| crystal | system | theory | remark | log10 of the site-normalized forward rate constant in s⁻¹ at unit coverages, 200 °C | log10 of the site-normalized forward rate constant in s⁻¹ at unit coverages, 300 °C | log10 of the site-normalized forward rate constant in s⁻¹ at unit coverages, 400 °C | 300 °C reverse rate constant per site at unit coverages, log10(k/s⁻¹) |
|---|---|---|---|---|---|---|---|
| reaction Ni(tmeda)Cl* + Al(CH3)3Cl* → Ni(tmeda)(CH3)Cl* + Al(CH3)2Cl* on Al-terminated NiAl(100) | tmeda: tetramethylethylenediamine | harmonic transition-state theory on rev-vdW-DF2 | this method missed its lab check on barriers; a bond is so stretched that an adsorbate may be little more than its pieces; close to its periodic image, so may depend on the cell's size; the barrier may be far too high, as the path may not begin at the reactant's lowest pose; only an estimate, as no saddle converged | 4.2 | 5.8 | 6.9 | 7.7 |